Crystal	Symmetry	Case	Theory	Remark	Lattice thermal conductivity at 300 K (1e21 defects/cm³) [W/(m K)]
3C-SiC	F-43m	Mn on C's site, charge +1, 2 unpaired electrons, Mn relaxed off the site, like an interstitial beside a vacancy, no free-carrier scattering	PBEsol (partly with r²SCAN force constants) + T-matrix and Boltzmann transport	the same calculation in r2SCAN missed its lab check on dopants that give free carriers; the defect's scattering is probably a little low; leaves out scattering by the defect's spin or reorientation; may not be converged in the phonon mesh; rough, as it's largely extrapolated to long waves; from a small supercell, whose images affect the defect strongly	62.0